{"compound": "cotunnite-type tin(II) chloride", "space_group": "Pnma", "system": "point defect Al_Sn, dopant: Al, 25%", "method": "LDA", "net spin moment of the cell [μB]": 1, "largest spin moment on one atom [μB]": 0.248}
{"compound": "Al3BN4", "space_group": "Cmc21", "system": "Zn substituting for Al (site 2 of 2), 1 in 18", "method": "r2SCAN", "net spin moment of the cell [μB]": 1, "largest spin moment on one atom [μB]": 0.125}
{"compound": "hexagonal α-aluminium sulfide", "system": "neutral point defect V_Al (5-fold site), calculated in a cell of 30 atoms", "method": "PBE+D3", "net spin moment of the cell [μB]": 1, "largest spin moment on one atom [μB]": 0.530}
{"compound": "rhombohedral BiFeO3", "space_group": "R3c", "system": "neutral Bi vacancy, 40-atom cell", "method": "RPBE", "net spin moment of the cell [μB]": 1, "largest spin moment on one atom [μB]": 3.767}
{"compound": "Mg2CdZnO4", "space_group": "Pm", "system": "Cu substituting for Zn, 1 in 4", "method": "PW91", "net spin moment of the cell [μB]": 1, "largest spin moment on one atom [μB]": 0.568}
{"compound": "Bi2Sb2S3Te3", "system": "point defect Pb_Sb (6-fold site) in a sheet, 1 in every 4 substituted", "method": "WC", "remark": "doubtful: the moment doesn't fit the electron count, so bands are partly filled on this k-mesh", "net spin moment of the cell [μB]": 0.775, "largest spin moment on one atom [μB]": 0.128}
{"compound": "SrCdF4", "space_group": "R-3m", "system": "point defect Ag_Sr, 1 in every 4 substituted", "method": "WC", "remark": "doubtful", "net spin moment of the cell [μB]": 1, "largest spin moment on one atom [μB]": 0.547}
{"compound": "W2Mo2Se7Te", "space_group": "P3m1", "system": "neutral point defect V_Mo (next to 6 Se), calculated in a cell of 36 atoms", "method": "PBE+D3(BJ)", "remark": "doubtful: the moment doesn't fit the electron count, so bands are partly filled on this k-mesh", "net spin moment of the cell [μB]": 0.714, "largest spin moment on one atom [μB]": 0.082}
{"compound": "TiSn3S8", "space_group": "R-3m", "system": "point defect Bi_Sn, 1 in every 6 substituted", "method": "r2SCAN", "remark": "doubtful", "net spin moment of the cell [μB]": 0.421, "largest spin moment on one atom [μB]": 0.049}
{"compound": "aluminum nitride", "system": "point defect C_N, +2.4% biaxial strain in the (0001) plane, 1/24 doping", "method": "PBE", "net spin moment of the cell [μB]": 1, "largest spin moment on one atom [μB]": 0.276}
{"compound": "SiC4", "space_group": "R3m", "system": "point defect N_C (site 8 of 8), 1 in every 32 substituted", "method": "PBE", "remark": "doubtful", "net spin moment of the cell [μB]": 0.125, "largest spin moment on one atom [μB]": 0.005}
{"compound": "willemite-II silicon nitride", "system": "point defect Al_Si, dopant: Al, 8.33%", "method": "LDA", "net spin moment of the cell [μB]": 1, "largest spin moment on one atom [μB]": 0.098}
{"compound": "Cd7S5Se2", "space_group": "R3m", "system": "neutral point defect V_Cd (site 4 of 7), calculated in a cell of 42 atoms", "method": "LDA", "net spin moment of the cell [μB]": 0.001, "largest spin moment on one atom [μB]": 0.000}
{"compound": "cadmium selenite", "space_group": "Pnma", "system": "point defect N_O (1-fold site), dopant: N, 8.33%", "method": "r2SCAN+D3(BJ)", "net spin moment of the cell [μB]": 1, "largest spin moment on one atom [μB]": 0.527}
{"compound": "BaCaTi2O6", "space_group": "Amm2", "system": "Cs substituting for Ba, 1 in 4", "method": "PBEsol", "remark": "doubtful: the moment doesn't fit the electron count, so bands are partly filled on this k-mesh", "net spin moment of the cell [μB]": 0.584, "largest spin moment on one atom [μB]": 0.035}
{"compound": "WMoO6", "space_group": "P4cc", "system": "Ta substituting for W, 1 in 4", "method": "PBE+U", "remark": "doubtful", "net spin moment of the cell [μB]": 0.470, "largest spin moment on one atom [μB]": 0.062}
{"compound": "GaAlSb2", "space_group": "Cm", "system": "point defect Hg_Al, -1.5% biaxial strain in the (11-20) plane, 1/8 doping", "method": "PW91", "remark": "doubtful", "net spin moment of the cell [μB]": 0.000, "largest spin moment on one atom [μB]": 0.000}
{"compound": "NaAlSTe", "space_group": "Pmm2", "system": "point defect As_Te, 1 in every 8 substituted", "method": "r2SCAN", "net spin moment of the cell [μB]": 1, "largest spin moment on one atom [μB]": 0.306}
{"compound": "Mg2Sn3O8", "space_group": "P63mc", "system": "Li substituting for Mg (6-fold site), 1 in 4", "method": "r2SCAN", "net spin moment of the cell [μB]": 0.997, "largest spin moment on one atom [μB]": 0.104}
{"compound": "Ca2SiCO6", "space_group": "R32", "system": "Na substituting for Ca, 25% Na", "method": "PBE", "net spin moment of the cell [μB]": 1, "largest spin moment on one atom [μB]": 0.174}
{"compound": "K3NbO8", "space_group": "I-42m", "system": "point defect N_O (3-fold site), 1 in every 16 substituted", "method": "vdW-DF", "net spin moment of the cell [μB]": 1, "largest spin moment on one atom [μB]": 0.680}
{"compound": "silicon carbide", "space_group": "Imm2", "system": "neutral point defect V_Si, biaxially strained by -3% in the (110) plane, cell of 32 atoms", "method": "PBEsol", "remark": "doubtful", "net spin moment of the cell [μB]": 2.001}
{"compound": "hafnium tetrachloride", "space_group": "P-1", "system": "neutral point defect V_Cl (2-fold site), calculated in a cell of 30 atoms", "method": "PBE+D3(BJ)", "net spin moment of the cell [μB]": 1.002, "largest spin moment on one atom [μB]": 0.299}
{"compound": "Si6CGe5", "space_group": "Pmm2", "system": "B substituting for Si (site 2 of 4), 1 in 12", "method": "WC", "remark": "doubtful", "net spin moment of the cell [μB]": 0.013, "largest spin moment on one atom [μB]": 0.004}